compound  symmetry  system  theory  result
CsLaHgTe<sub>3</sub>  Cmcm  -  r2SCAN+rVV10  quadrupole asymmetry parameter for lanthanum 0.15
AlN(000-1) with a NbN overlayer  -  -  r2SCAN  interface energy per unit area 0.59 J/m^2
YbMgNi4  F-43m  -  r2SCAN  DOS at the Fermi level 1.29 per eV per atom
PtCu<sub>2</sub>Au  P4/mmm  197Au Mössbauer spectroscopy  r2SCAN  ΔE<sub>Q</sub>(Au) 1.76 mm/s; zz component of the Au electric-field-gradient tensor in its principal axis system 16.6 ×10²¹ V/m²; quadrupole asymmetry parameter for gold 0.00